hexagonal ZrB₂ (zirconium diboride) (P6/mmm, no. 191), one excess Cd atom, having replaced one B by kick-out, that B pushed off its site by r2SCAN -> μ(Cd) 0 Bohr magnetons, relaxation volume 30.3 Å^3, closest Cd-B contact 2.10 angstrom, closest Cd-Zr contact 2.68 angstrom
tetragonal Ti₂N (dititanium nitride) (P4₂/mnm, no. 136), vacancy-assisted Cd migration, substituting for Ti, as a complex with a vacant Ti site by r2SCAN -> magnetic moment of Cd in the lowest-energy state 0 Bohr magnetons, defect relaxation volume in the ground state 2.0 Å^3, shortest Cd-N distance in the lowest-energy state 2.45 angstrom, shortest Cd-Ti distance in the lowest-energy state 2.73 angstrom